DFT results

Formula & Case & Functional & Remark & Result \\
\hline
clean silicon (100) surface with buckled Si-Si dimers and p(2×2) periodicity & etch step CF4(g) → CF3 (on 1 Si) + F (on 1 Si) (CF4 breaking its C-F bond), 1.18 nm² surface cell & r2SCAN+rVV10 & not checked against measurements & adsorption energy before reaction (negative if bound) -0.20 eV; reaction energy (from the separated reactants to the product) -3.05 eV \\
α-cristobalite SiO2(101) with mixed OSiMe3/OH termination (2.4 and 2.4 nm⁻², respectively) & etch step (*O)Si(CH3)3 + COF2(g) → (*O)SiF(CH3)2 + CH3(COF)(g) (COF2 replacing CH3), 1.63 nm² surface cell & ωB97M-V//r2SCAN+rVV10 with a CCSD(T) cluster correction & not checked against measurements & adsorption energy before reaction (negative if bound) -0.36 eV; reaction energy (from the separated reactants to the separated products) -2.01 eV; reaction energy (from the separated reactants to the adsorbed products, before desorption) -2.65 eV \\
Cl-covered Si(001)-2×1 & reaction BH3(g) + Cl* → BH2* + HCl(g) (exchange with a surface group; the two bonds swap partners) at a surface Ge atom next to Si, 2.36 nm² cell & HSE06-D3(BJ)//r2SCAN+rVV10 & not checked against measurements & adsorption energy before reaction (negative if bound) -0.34 eV; reaction energy (from the separated reactants to the separated products) 0.36 eV; reaction energy (from the separated reactants to the adsorbed products, before desorption) -0.13 eV; desorption energy of the gaseous product 0.50 eV \\
H-terminated Ge(001)-(2×1) & reaction Si3H8(g) + H* → SiH3* + Si2H6(g) (exchange with a surface group; the molecule's Si atom gives one of its own H atoms to the leaving group, and takes the surface's) at a surface Ge atom, 2.56 nm² surface cell & ωB97M-V//r2SCAN+rVV10 with a CCSD(T) cluster correction & not checked against measurements & adsorption energy before reaction (negative if bound) -0.60 eV; reaction energy (from the separated reactants to the separated products) -0.42 eV; reaction energy (from the separated reactants to the adsorbed products, before desorption) -0.77 eV; desorption energy of the gaseous product 0.35 eV \\